| Crystal | System | Functional | Remark | Adsorption energy before reaction (negative if bound) [eV] | Reaction energy (from the separated reactants to the product) [eV] | Reaction energy (from the separated reactants to the product, at the best site found) [eV] |
|---|---|---|---|---|---|---|
| α-cristobalite SiO<sub>2</sub>(101) surface with a single-silanol density of 4.9 nm⁻² | reaction O-GeMe3* + O3 → O-GeMe2(OOOMe)* (oxidant's insertion; following O-H* + GeMe4 → O-GeMe3* + CH4; the grafted Ge is bonded to one O of the surface), 1.63 nm² cell | rev-vdW-DF2//r2SCAN+rVV10 | not checked against measurements | -0.23 | -2.24 | -2.59 |